Calculated properties

At the CCSD(T)//ωB97X-D3(BJ) level, the gas-phase DEA reaction Si(SiH$_{3}$)F$_{2}$ + e⁻ → Si(SiH$_{3}$)F⁻ + F (remark: not checked against measurements) shows a thermochemical threshold at 0 K of 4.10 eV.
According to PBE0-D3(BJ)//ωB97X-D3(BJ), the gas-phase dissociative ionization e⁻ + In(NCO)2 → In(NCO) + NCO⁺ + 2 e⁻ (remark: not checked against measurements) has a thermochemical threshold at 0 K of 13.49 eV.